Compound	Space group	System	Theory	Result
Hf3Co4Ni2Si6	F222	+0.5% biaxial strain in the (001) plane	PBEsol	longest distance from Si to its first shell of neighbours 2.321 Å; strain normal to the (001) plane -0.359 %
Ge2Si5	Cm	at 2 GPa	PBEsol	longest distance from Si to its first shell of neighbours 2.393 Å; change in volume -2.165 %
W2MoSi6	C2/m	+0.5% biaxial strain in the (010) plane	r²SCAN	longest distance from Si to its first shell of neighbours 2.640 Å; strain normal to the (010) plane -0.234 %
Sn2Si7C	P1	-2.4% biaxial strain in the (001) plane	r²SCAN	longest distance from Si to its first shell of neighbours 2.562 Å; strain normal to the (001) plane 1.243 %
SiGe5N8	Pm	+0.8% biaxial strain in the (001) plane	r²SCAN	longest distance from Si to its first shell of neighbours 1.790 Å; strain normal to the (001) plane -0.671 %
ZrTi3Si2Ge2	Pm	at 12 GPa	r²SCAN	longest distance from Si to its first shell of neighbours 2.764 Å; change in volume -7.030 %
GeSi3C3Sn	Pmm2	+1.5% uniaxial strain along [100]	PBE	longest distance from Si to its first shell of neighbours 1.937 Å; mean transverse strain -0.374 %
W2GeSi3	Pm	-1.5% uniaxial strain along [001]	r²SCAN	longest distance from Si to its first shell of neighbours 2.692 Å; mean transverse strain 0.217 %
Ni4SiGe3	Pmn21	+1.5% uniaxial strain along [001]	r²SCAN	longest distance from Si to its first shell of neighbours 2.421 Å; mean transverse strain -0.508 %
Ti4Si3Ge	P2/m	at 15 GPa	PBEsol	longest distance from Si to its first shell of neighbours 2.763 Å; change in volume -9.192 %
orthorhombic tridymite (silica)	C222_1	+0.75% biaxial strain in the (001) plane	PBEsol	longest distance from Si to its first shell of neighbours 1.621 Å; strain normal to the (001) plane 0.070 %
ZrTi3Si4	Pm	-1.2% biaxial strain in the (100) plane	PBE	longest distance from Si to its first shell of neighbours 2.862 Å; strain normal to the (100) plane 0.638 %
FeB-type zirconium monosilicide	-	+0.75% biaxial strain in the (010) plane	PBE	longest distance from Si to its first shell of neighbours 2.955 Å; strain normal to the (010) plane -0.576 %
In4SiO8	C2/m	at 4.5 GPa	r²SCAN	longest distance from Si to its first shell of neighbours 1.696 Å; change in volume -5.470 %
CoNiSi4	C2/m	+1.5% biaxial strain in the (001) plane	PBEsol	longest distance from Si to its first shell of neighbours 2.726 Å; strain normal to the (001) plane -1.478 %
CoPtPd2Si4	Pm	+3% uniaxial strain along [010]	PBEsol	longest distance from Si to its first shell of neighbours 2.665 Å; mean transverse strain -1.170 %
TiHf2NbSi4	Pmmm	-	PBEsol	longest distance from Si to its first shell of neighbours 3.014 Å
SnSi4Ge5	Cm	+3% uniaxial strain along [001]	PBE	longest distance from Si to its first shell of neighbours 2.490 Å; mean transverse strain -0.410 %
orthorhombic silicon disulfide	-	at 8 GPa	PBE+D3(BJ)	longest distance from Si to its first shell of neighbours 2.113 Å; change in volume -22.41 %
Si3C2	Imm2	at 5 GPa	PBE	longest distance from Si to its first shell of neighbours 2.845 Å; change in volume -4.485 %
Ge3Si3N8	Imm2	+1.5% biaxial strain in the (100) plane	r²SCAN	longest distance from Si to its first shell of neighbours 1.941 Å; strain normal to the (100) plane -0.508 %
ZrTa3Si4	Pmm2	at 12 GPa	LDA	longest distance from Si to its first shell of neighbours 2.909 Å; change in volume -7.220 %
SnGe2Si	Cm	+1.5% uniaxial strain along [100]	PBE	longest distance from Si to its first shell of neighbours 2.647 Å; mean transverse strain -0.249 %
kyanite (Al2SiO5)	-	-3% uniaxial strain along [001]	r²SCAN	longest distance from Si to its first shell of neighbours 1.645 Å; mean transverse strain 0.767 %
GeSi2	Imm2	at 0.5 GPa	PBEsol	longest distance from Si to its first shell of neighbours 2.403 Å; change in volume -0.570 %
Co2Ni2GeSi3	Pm	-1.5% biaxial strain in the (100) plane	PBEsol	longest distance from Si to its first shell of neighbours 2.665 Å; strain normal to the (100) plane 1.465 %
RuNiSi2	P2_1	-0.8% biaxial strain in the (100) plane	LDA	longest distance from Si to its first shell of neighbours 2.879 Å; strain normal to the (100) plane 0.807 %
HfTi3Si4	Pmn2_1	-0.5% biaxial strain in the (001) plane	LDA	longest distance from Si to its first shell of neighbours 2.869 Å; strain normal to the (001) plane 0.261 %
ZrTi3Si3Ge	Pm	+1.5% biaxial strain in the (010) plane	PBEsol	longest distance from Si to its first shell of neighbours 2.902 Å; strain normal to the (010) plane -1.127 %
SnSi2O6	C2	+1.2% biaxial strain in the (010) plane	PBE	longest distance from Si to its first shell of neighbours 1.652 Å; strain normal to the (010) plane -0.321 %
TiVSi4	Amm2	-1.2% biaxial strain in the (010) plane	PBEsol	longest distance from Si to its first shell of neighbours 3.035 Å; strain normal to the (010) plane 0.981 %
PtPdSi2	Pmn2_1	-	r²SCAN	longest distance from Si to its first shell of neighbours 2.828 Å